Computed values

r²SCAN run on tetragonal LaN [I4mm, tetragonal] finished: calculated VBM–CBM gap = 0.25 eV
HSE06 run on antiperovskite Ca3SnO [Pm-3m] finished: calculated VBM–CBM gap = 0.35 eV
rev-vdW-DF2 run on rhombohedral Cs₂BaKrO₂ [R-3m, rhombohedral] finished: calculated VBM–CBM gap = 0.55 eV
HSE06 run on 1T-Sc2CCl2 [P-3m1] finished: calculated VBM–CBM gap = 1.63 eV